DFT results

H-terminated Ge(110) (one H per surface Ge atom), etch step (*Ge)(*GeH)2Ge• + NF3(g) → (*Ge)(*GeH)2GeF + NF2(g) (the dangling bond taking F from NF3), A_cell = 1.36 nm² by r2SCAN+rVV10 => Ge-F distance at the transition state (a bond that the reaction forms) 2.62 Å, fluorine–nitrogen separation in the transition state for the bond that breaks 1.53 angstrom, ν_imag(TS) (lower bound) 410 cm-1
Si0.5Ge0.5(100)-(2×1):F (one F per dimer atom), etch step (*Si)GeF3 + *Ge-F → *Si + *Ge + GeF4(g) (GeF4 leaving, with a neighbour's F; once the site has reacted with 2 F2), at the Ge that starts bonded to F at 1.70, F at 1.76, F at 1.76, F at 2.27 and Si at 2.37 Å, whose 2.37 Å bond breaks, 1.22 nm² cell by r2SCAN+rVV10 (remark: one random arrangement of the alloy; the saddle covers only a later part of the step) => Ge-F distance at the transition state (a bond that the reaction forms) 1.71 Å, germanium–fluorine separation in the transition state for the bond that breaks 4.58 angstrom, germanium–silicon separation in the transition state for the bond that breaks 2.99 angstrom